DFT results

crystal & case & method & remark & ⟨ICOHP⟩ of H–O bonds, added H bound to 1 O [eV] & mean BO(H–O) by ICOBI, added H bonded to 1 O \\
\hline
hydroxylated α-Al2O3(1-102), with 4.1 terminal OH and 4.1 bridging OH per nm², after adsorbing 4.9 HF per nm² & surface area of 1.22 nm² per cell & r²SCAN+rVV10 & from a provisional projection; the starting surface has a lower form & -9.00 & 0.72 \\